First-principles data

Calculations on Ru_Ti in rutile TiO2 (charge 0, spin 1, about D2h symmetry, nucleus: Ti with 6 O at 1.91 to 1.99 Å, 3.59 Å from the atom with the most spin, mean of 4 alike) with PBEsol on HSE06 geometries (remark: hardly checked against measurements for such a metal) yield a ⁴⁷Ti Fermi contact term a_iso of -0.23 MHz and an axial component of the ⁴⁷Ti hyperfine tensor, (A∥ − a_iso)/2 of -0.33 MHz.
Calculations on Ca on Ga's site next to Ti on Ga's site in β-Ga2O3 in C2/m (charge +1, spin 1/2, on the Ga site with 6 O at a mean 2.00 Å and the Ga site with 6 O at a mean 2.00 Å, about C1 symmetry, nucleus: Ti with 6 O at 1.81 to 2.11 Å, part of the defect, 5.12 Å from the atom with the most spin) with HSE06 hybrid DFT (remark: transition-metal guests' couplings missed their lab check) yield a ⁴⁷Ti Fermi contact term a_iso of 0.01 MHz and an axial component of the ⁴⁷Ti hyperfine tensor, (A∥ − a_iso)/2 of -0.03 MHz.
Calculations on the N_i–Ti_Hf complex in m-HfO2 (charge +2, spin 1/2, about C1 symmetry, nucleus: Ti with 7 O at 1.88 to 2.22 Å and 1 N at 2.59 Å, part of the defect, 2.59 Å from the atom with the most spin) with r2SCAN on HSE06 geometries (remark: transition-metal guests' couplings missed their lab check; in a test radical the isotropic part was over 25% off the all-electron value) yield a ⁴⁷Ti Fermi contact term a_iso of -3.08 MHz and an axial component of the ⁴⁷Ti hyperfine tensor, (A∥ − a_iso)/2 of -0.36 MHz.
With HSE06 hybrid DFT, we obtain for the Ti_Al–Ga_Al complex in wurtzite AlN (charge 0, spin 1/2, about C1 symmetry, nucleus: Ti with 4 N at 1.96 to 2.05 Å, part of the defect and with the most spin) (remark: transition-metal guests' couplings missed their lab check; much of the isotropic part may be the PAW potential's error; the orbital term is left out, and may be large) a ⁴⁷Ti Fermi contact term a_iso of 36.7 MHz.
With DD-PBE0 on HSE06 geometries, we obtain for the Ti_Mg–Li_Mg complex in periclase (MgO) (charge 0, spin 1/2, about Cs symmetry, nucleus: Ti with 6 O at 1.97 to 2.13 Å, part of the defect and with the most spin) (remark: transition-metal guests' couplings missed their lab check; much of the isotropic part may be the PAW potential's error; the orbital term is left out, and may be large) a ⁴⁷Ti Fermi contact term a_iso of 45.2 MHz.
With DD-PBE0 on HSE06 geometries, we obtain for Rh_Ti in tetragonal SrTiO3 (charge 0, spin 1/2, about C1 symmetry, nucleus: Ti with 6 O at 1.87 to 2.04 Å, 3.95 Å from the atom with the most spin) (remark: hardly checked against measurements for such a metal; some of the distortion may be the host's own) a ⁴⁷Ti Fermi contact term a_iso of 0.68 MHz and an axial component of the ⁴⁷Ti hyperfine tensor, (A∥ − a_iso)/2 of 0.01 MHz.